Calculated properties

MoP<sub>2</sub>O<sub>7</sub> (Pa-3)
functional: r2SCAN+U
remark: has imaginary modes
most imaginary phonon frequency: -253 cm-1
highest phonon frequency: 1293 cm-1

Y<sub>4</sub>Te<sub>3</sub>S<sub>4</sub> (C2/m)
functional: r2SCAN+rVV10
remark: has imaginary modes
most imaginary phonon frequency: -8 cm-1
highest phonon frequency: 331 cm-1
highest longitudinal phonon frequency at gamma: 328 cm-1

NaGaH<sub>3</sub>BP<sub>2</sub>O<sub>10</sub> (C2/c)
functional: r2SCAN
remark: has imaginary modes
most imaginary phonon frequency: -562 cm-1
highest phonon frequency: 3569 cm-1
highest longitudinal phonon frequency at gamma: 3569 cm-1

Hg<sub>4</sub>TeSe<sub>2</sub>S (I-42m)
functional: r2SCAN+rVV10
remark: has imaginary modes
most imaginary phonon frequency: -6 cm-1

Ag<sub>3</sub>F<sub>5</sub> (C2/m)
functional: r2SCAN
remark: has imaginary modes
most imaginary phonon frequency: -56 cm-1

cubic Sr<sub>2</sub>MgWO<sub>6</sub>
functional: r2SCAN
remark: has imaginary modes
most imaginary phonon frequency: -113 cm-1
highest phonon frequency: 873 cm-1

BaYS2F (P4/mmm)
functional: r2SCAN+rVV10
remark: has imaginary modes
most imaginary phonon frequency: -47 cm-1
highest phonon frequency: 545 cm-1
highest longitudinal phonon frequency at gamma: 518 cm-1

ordered BiTe<sub>0.5</sub>S<sub>2.5</sub> (Cmcm)
functional: r2SCAN+rVV10
remark: has imaginary modes
most imaginary phonon frequency: -185 cm-1
highest phonon frequency: 378 cm-1
highest longitudinal phonon frequency at gamma: 378 cm-1

HfS<sub>3</sub> (Cmcm)
functional: r2SCAN+rVV10
remark: has imaginary modes
most imaginary phonon frequency: -18 cm-1
highest phonon frequency: 539 cm-1

MoO<sub>3</sub> (Cmcm)
functional: r2SCAN+rVV10
remark: has imaginary modes
most imaginary phonon frequency: -289 cm-1
highest phonon frequency: 1071 cm-1
highest longitudinal phonon frequency at gamma: 1071 cm-1

Pb<sub>2</sub>ZnF<sub>6</sub> (P4<sub>2</sub>/ncm)
functional: r2SCAN
remark: has imaginary modes
most imaginary phonon frequency: -62 cm-1
highest phonon frequency: 510 cm-1

Ag<sub>3</sub>Cr(PO<sub>4</sub>)<sub>2</sub> (C2/m)
functional: r2SCAN+U
remark: has imaginary modes
most imaginary phonon frequency: -84 cm-1
highest phonon frequency: 1161 cm-1
highest longitudinal phonon frequency at gamma: 1158 cm-1